Calculations on a LaAu2Ag2(1 0 0) slab [I4/mmm] (t_film = 6.0 Å) with r²SCAN yield an electronic DOS in a window of about ±0.2 eV centered on the Fermi energy of 0.486 states/eV per atom.

Calculations on SrPtGa3 [I4mm] with r2SCAN+SOC yield an electronic DOS in a window of about ±0.2 eV centered on the Fermi energy of 0.400 states/eV per atom.

Calculations on TaW4Mo4 [I4/mmm] with HSE12s yield an electronic DOS in a window of about ±0.2 eV centered on the Fermi energy of 0.363 states/eV per atom.

Calculations on a RhAl8(1 0 0) slab [I4/mmm] (t_film = 16.8 Å) with WC yield an electronic DOS in a window of about ±0.2 eV centered on the Fermi energy of 0.462 states/eV per atom.